First-principles data

We ran DFT-LDA on a tantalum substitutional on titanium in CGaTi₂ MAX phase in P6₃/mmc, hexagonal (on 1 of 16 sublattice sites) and found that its DOS near E_F (about ±0.4 eV) is 0.389 states/eV per atom.
When a neutral lanthanum vacancy in hexagonal CuLaMg₄ in P6̄2m, hexagonal (simulation box of 54 atoms) is calculated with HSE06 hybrid DFT, the DOS near E_F (about ±0.4 eV) is 0.524 states/eV per atom.
We ran r²SCAN+SOC on monoclinic AlGaLa₄Ru₄ in C2, monoclinic and found that its DOS near E_F (about ±0.4 eV) is 0.557 states/eV per atom.
When Ag5InSn in P4/mmm is calculated with r2SCAN meta-GGA, the DOS near E_F (about ±0.4 eV) is 0.360 states/eV per atom.
We ran HSE06 hybrid DFT on a tantalum substitutional on molybdenum (15-fold site) in orthorhombic B₃Mo₃Ni in Cmcm, orthorhombic (on 1 of 18 sublattice sites) and found that its DOS near E_F (about ±0.4 eV) is 0.263 states/eV per atom.
We ran DFT-LDA on rhombohedral Ag₄Al₃ in R3, rhombohedral and found that its DOS near E_F (about ±0.4 eV) is 0.293 states/eV per atom.
We ran HLE17 on monoclinic NbPt₂S₃Te₃ in Cm, monoclinic and found that its DOS near E_F (about ±0.4 eV) is 0.574 states/eV per atom.
We ran HSE06 hybrid DFT on Zn substituting for Mg in MgCu5 in P6/mmm (1 in 6) and found that its DOS near E_F (about ±0.4 eV) is 0.271 states/eV per atom.
When a palladium substitutional on silver in tetragonal AgInZr₂ in P4/mmm, tetragonal (on 1 of 8 sublattice sites) is calculated with GGA-PBEsol, the DOS near E_F (about ±0.4 eV) is 0.774 states/eV per atom.
We ran mBEEF on a neutral Sr vacancy in Sr2Ag4ZnAl3 in P-4m2 (40-atom cell) and found that its DOS near E_F (about ±0.4 eV) is 0.517 states/eV per atom.
We ran GGA-PBEsol on a gallium substitutional on cobalt in rhombohedral Al₂Co₂Cu in R3̄m, rhombohedral (on 1 of 14 sublattice sites) and found that its DOS near E_F (about ±0.4 eV) is 0.942 states/eV per atom, its spin polarization P close to the Fermi level is -30.81 % and its largest on-site spin moment is 0.985 μB.
We ran GGA-PBEsol on rhombohedral CuInO₃ in R3m, rhombohedral and found that its DOS near E_F (about ±0.4 eV) is 0.405 states/eV per atom.
We ran r2SCAN meta-GGA on hexagonal ordered Cu₃In₀.₅Ga₀.₅ in P6̄m2, hexagonal and found that its DOS near E_F (about ±0.4 eV) is 0.288 states/eV per atom.
When Ba2TaAs3 in Cmcm is calculated with SG4, the DOS near E_F (about ±0.4 eV) is 0.259 states/eV per atom.
We ran vdW-DF on a neutral platinum-on-silver antisite defect (next to 5 Ag and 7 Pt) in orthorhombic Ag₅Pt₇ in Pmm2, orthorhombic (simulation box of 36 atoms) and found that its DOS near E_F (about ±0.4 eV) is 0.805 states/eV per atom.
We ran GGA-PBEsol on orthorhombic CoInNiSb in Pmma, orthorhombic and found that its DOS near E_F (about ±0.4 eV) is 0.697 states/eV per atom, its spin polarization P close to the Fermi level is -31.18 %, its VRH shear modulus G is 48.80 GPa, its modulus of elasticity (Hill average) is 129.7 GPa, its largest on-site spin moment is 0.757 μB and its VRH Poisson's ratio is 0.329.